MACE-MPA-0 (machine-learned potential) predicts that Hf2ZrNbO8 [Pmm2] (+2.4% uniaxial strain parallel to [001]) has a mean atomic volume of 11.5 A^3/atom. PBE+D3(BJ) gives Bi4S3Te3 [R3m] (-2% uniaxial strain parallel to [1-100]) a mean atomic volume of 29.0 A^3/atom. PBE gives Zn4SnGeSi2N8 [P1] (-2% uniaxial strain parallel to [100]) a mh* (harmonic average over directions) of 0.670 mₑ, an energy relative to the unstrained structure of 4.556 meV atom⁻¹ and a uniaxial normal stress (compression negative) of -6.098 GPa. PBEsol gives TiHf2NbC4 [C2/m] (ε_biax = -1.6% in the (100) plane) a D(E) averaged from about 0.2 eV below to about 0.2 eV above EF of 0.227 states/eV per atom, an energy relative to the unstrained structure of 10.78 meV atom⁻¹ and a half-trace of the in-plane stress tensor (compression negative) of -9.757 GPa.